Crystal & System & Functional & Remark & Integrated s spin density within the atom's PAW sphere [electrons] & on-site p spin magnetisation within the PAW radius [electrons] \\
\hline
amorphous InGaZnO4 & O atom (neighbours Ga at 1.84 Å (which has 3 O), In at 2.06 Å (5 O), In at 2.11 Å (6 O); 2.64 Å from the defect) at an O vacancy (charge +1; the missing O was bonded to 1 In, 2 Ga and 1 Zn; nearest metals Ga at 1.8 Å, Zn at 2.1 Å, In at 2.3 Å, Ga at 2.3 Å and Ga at 3.4 Å) & LAK on r2SCAN geometries & a learned potential made the glass; it may ionize in a larger cell; this form is never the stable one in HSE06 & 0.005 & 0.046 \\